Computed values

Al, Al-vacancy-assisted migration of Al-site Ru, path: the lowest for long-range travel | DFT-PBEsol (remark: a rival form or path lies close; it may have changed its form; this method missed its lab check) | lowest migration barrier over all orientations under -2% biaxial strain in the (111) plane: 1.929 eV | lowest migration barrier over all orientations under +2% biaxial strain in the (111) plane: 1.561 eV